Calculated properties

Compound	Case	Functional	Remark	Activation energy from the adsorbed state [eV]	Apparent barrier referenced to separated reactants [eV]	Energy barrier of the reverse surface reaction, from adsorbed products [eV]	Energetic span δE, max(E$_{j}$ − E$_{i}$) with state j after state i, desorption included [eV]
GaN(10$\bar{1}$0) passivated with NH$_{2}$ on Ga and H on N, one on each top-layer atom	reaction N-GaMe2* + H → N-GaMe(CH2)* + H2 (hydrogen abstraction by a radical; following N-H* + GaMe3 → N-GaMe2* + CH4; the grafted Ga is bonded to one N and one NH2 of the surface), A = 0.99 nm² per surface cell	HSE06-D3(BJ)//r2SCAN+rVV10	not checked against measurements	0.29	0.25	0.38	0.29